DFT results

With r2SCAN+SOC, we obtain for hexagonal ditantalum nitride in No. 162 a density of states within about 0.4 eV of the Fermi energy of 0.347 states/eV per atom.
With GGA-PBEsol, we obtain for the Zr(Sc) defect in LaScTiIr2 in No. 119 (substituted fraction x = 1/5) (remark: doubtful: the average over energy may be far from the value at the Fermi level itself, and can even change the other way) a density of states within about 0.4 eV of the Fermi energy of 0.894 states/eV per atom.
Calculations on the H(i) (q = 0) defect in Nb14MoIn in No. 123 (supercell of 32 atoms) with HSEsol yield a density of states within about 0.4 eV of the Fermi energy of 0.822 states/eV per atom.
With GGA-PBEsol, we obtain for Cr substituting for Fe in FeRh4Si2 in R-3m (1 in 4) a density of states within about 0.4 eV of the Fermi energy of 0.561 states/eV per atom, a spin polarization around the Fermi energy of -9.56 %, a total spin magnetic moment of the cell of 14.42 μ_B and a maximum spin magnetic moment on a single atom of 3.056 μ_B.
Calculations on Nb substituting for Mo (site 3 of 4) in TaMo3 in P-1 (1 in 24) with SG4 yield a density of states within about 0.4 eV of the Fermi energy of 0.504 states/eV per atom.
Calculations on Rb2PdF5 in No. 123 with r2SCAN meta-GGA yield a density of states within about 0.4 eV of the Fermi energy of 0.071 states/eV per atom.
With GGA-PBEsol, we obtain for the Bi(Te) defect (site 2 of 3) in Ba2GaTe4 in No. 11 (substituted fraction x = 1/16) (remark: doubtful: the k-mesh, or the interpolation on it, may be too coarse) a density of states within about 0.4 eV of the Fermi energy of 0.257 states/eV per atom.
Calculations on the In(Al) defect in WFe2Al in No. 123 (substituted fraction x = 1/8) with PBEsol+SOC yield a density of states within about 0.4 eV of the Fermi energy of 0.886 states/eV per atom, a total spin magnetic moment of the cell of 7.69 μ_B, a maximum spin magnetic moment on a single atom of 0.632 μ_B and a largest absolute orbital contribution to an atom's magnetic moment of 0.034 μ_B.
With AM05, we obtain for the Sb(Si) defect in ordered Ba0.5Ca0.5CuSi in No. 164 (substituted fraction x = 1/8) (remark: doubtful) a density of states within about 0.4 eV of the Fermi energy of 0.561 states/eV per atom.
With rMS-RPBEl, we obtain for YNi3Si3 in No. 139 a density of states within about 0.4 eV of the Fermi energy of 0.360 states/eV per atom.
Calculations on Co5Ga in No. 12 with PBEsol+SOC yield a density of states within about 0.4 eV of the Fermi energy of 1.212 states/eV per atom, a maximum spin magnetic moment on a single atom of 1.527 μ_B and a largest absolute orbital contribution to an atom's magnetic moment of 0.076 μ_B.
With r2SCAN+rVV10, we obtain for Ta3Mo4Cr in No. 123 a density of states within about 0.4 eV of the Fermi energy of 0.559 states/eV per atom.
Calculations on Cl substituting for Br in AuSe6Br2 in P-1 (1 in 6) with DFT-LDA (remark: doubtful: the average over energy may be far from the value at the Fermi level itself, and can even change the other way) yield a density of states within about 0.4 eV of the Fermi energy of 0.320 states/eV per atom.
With GGA-PBEsol, we obtain for the Bi(Te) defect (next to 4 Ag and 2 Sb) in Ag3SbTe4 in No. 12 (substituted fraction x = 1/12) a density of states within about 0.4 eV of the Fermi energy of 0.429 states/eV per atom.
Calculations on the In(Sn) defect in La4Ag3Sn in No. 139 (substituted fraction x = 1/4) with GGA-PBEsol yield a density of states within about 0.4 eV of the Fermi energy of 1.047 states/eV per atom.
With DFT-LDA, we obtain for the Se(S) defect in Y3InS in No. 63 (substituted fraction x = 1/6) a density of states within about 0.4 eV of the Fermi energy of 0.797 states/eV per atom.
With r2SCAN meta-GGA, we obtain for a neutral Co vacancy in Mg4Co in I4/m (60-atom cell) a density of states within about 0.4 eV of the Fermi energy of 0.438 states/eV per atom, a spin polarization around the Fermi energy of -30.28 %, a total spin magnetic moment of the cell of 11.49 μ_B and a maximum spin magnetic moment on a single atom of 1.462 μ_B.
With rVV10, we obtain for CoPt3 in No. 221 a density of states within about 0.4 eV of the Fermi energy of 1.304 states/eV per atom, a spin polarization around the Fermi energy of -40.99 % and a maximum spin magnetic moment on a single atom of 1.877 μ_B. As measured, CoPt3 (Pm-3m) has an ordered moment of 1.64 μB (Cu3Au type, for Co, atomically ordered).
With HSE06 hybrid DFT, we obtain for MoPd2 in No. 139 a density of states within about 0.4 eV of the Fermi energy of 0.571 states/eV per atom.
With TM, we obtain for the Al(Ag) defect in hcp silver (substituted fraction x = 1/36) (remark: doubtful) a density of states within about 0.4 eV of the Fermi energy of 0.257 states/eV per atom.
With r2SCAN+SOC, we obtain for Hf2Zr2O in No. 123 a density of states within about 0.4 eV of the Fermi energy of 0.715 states/eV per atom.
Calculations on the Ge(P) defect in CaCuP in No. 194 (25% Ge-doped) with DFT-LDA yield a density of states within about 0.4 eV of the Fermi energy of 0.201 states/eV per atom.
Calculations on Ti2RuPt5 in No. 55 with HSE06 hybrid DFT yield a density of states within about 0.4 eV of the Fermi energy of 0.408 states/eV per atom.
With HSE06 hybrid DFT, we obtain for Pt3Si in Pnma a density of states within about 0.4 eV of the Fermi energy of 0.202 states/eV per atom.
Calculations on Ti4GaC2S in No. 187 with r2SCAN meta-GGA yield a density of states within about 0.4 eV of the Fermi energy of 0.325 states/eV per atom.
Calculations on the Ge(Si) defect in Ti2Si in No. 140 (substituted fraction x = 1/8) with GGA-PBEsol yield a density of states within about 0.4 eV of the Fermi energy of 0.655 states/eV per atom.
With vdW-DF-cx, we obtain for the As(N) defect in Ti4BN2 in No. 63 (substituted fraction x = 1/12) a density of states within about 0.4 eV of the Fermi energy of 0.501 states/eV per atom.
Calculations on Mo5B2P in Fmmm with r2SCAN-L yield a density of states within about 0.4 eV of the Fermi energy of 0.656 states/eV per atom.
Calculations on the V(Y) (q = 0) defect (next to 2 Bi, 6 Mg and 6 Y) in Mg5Y6Bi in No. 71 (supercell of 24 atoms) with DFT-LDA yield a density of states within about 0.4 eV of the Fermi energy of 0.944 states/eV per atom.
With DFT-LDA, we obtain for Cu3BiSe4 in No. 31 a density of states within about 0.4 eV of the Fermi energy of 0.612 states/eV per atom.
With r2SCAN meta-GGA, we obtain for WPd6In in P4/mmm a density of states within about 0.4 eV of the Fermi energy of 0.621 states/eV per atom.
Calculations on the Zn(Au) defect (14-fold site) in Mg4Au3As in No. 166 (substituted fraction x = 1/12) with WC yield a density of states within about 0.4 eV of the Fermi energy of 0.271 states/eV per atom.